{"compound": "ordered Hf2NiAs0.75P0.25", "space_group": "No. 8", "method": "hybrid DFT (HSE06)", "density of states within about 0.4 eV of the Fermi energy [states/eV per atom]": 0.434}
{"compound": "Co5 Ni1 Te8", "space_group": "No. 216", "method": "DFT (r2SCAN)", "density of states within about 0.4 eV of the Fermi energy [states/eV per atom]": 0.602}
{"compound": "Co8 Ta1", "space_group": "No. 139", "system": "ferromagnetic order", "method": "DFT (PBEsol)", "density of states within about 0.4 eV of the Fermi energy [states/eV per atom]": 1.173, "spin polarization near the Fermi level [%]": -51.93, "maximum local spin moment [μ_B]": 1.369}
{"compound": "Al6 Cu1 Ru2", "space_group": "No. 12", "system": "C2/m-ordered", "method": "DFT (PBEsol)", "density of states within about 0.4 eV of the Fermi energy [states/eV per atom]": 0.468, "G_VRH [GPa]": 40.62, "polycrystalline Young's modulus (Hill) [GPa]": 109.1, "highest Gamma-point phonon wavenumber of the calculated cell [cm⁻¹]": 332.9, "ΔE relative to the Immm configuration [meV/atom]": -1.668, "Poisson's ratio (Hill)": 0.343}